{"formula": "interstitial-type O defect near the boundary of non-crystalline HfO2 on non-crystalline Al2O3", "case": "interface 1, depth 1.7 Å into a-Al2O3, CN(Al) = 2 and CN(Hf) = 1 for charge +2, CN(Al) = 3 for charge -2", "xc": "DFT-HSE06", "remark": "one site in one model; a metastable level; its depth differs with its charge; this method missed its lab check; includes rebonding", "Franck–Condon (vertical) transition level from charge -1 to 0, above Ev of a-HfO2 [eV]": -0.03, "reorganization energy in the final charge state, q = -1 → 0 [eV]": 2.55, "total mass-weighted displacement, 0/-1 [amu^½ Å]": 9.7}
{"formula": "Si_Hf defect near the interface between amorphous HfO2 and the amorphous SiO2 beneath it", "case": "7-coordinated site (all O) in amorphous HfO2, 0.3 Å away from interface 2", "xc": "DFT-HSE06", "remark": "one site in one model; a metastable level; the glass itself may hold the carrier; not converged with the cell's size; this method missed its lab check; includes rebonding", "Franck–Condon (vertical) transition level from charge +1 to 0, above Ev of a-HfO2 [eV]": 2.72, "reorganization energy in the final charge state, q = +1 → 0 [eV]": 2.16, "total mass-weighted displacement, +1/0 [amu^½ Å]": 12.2}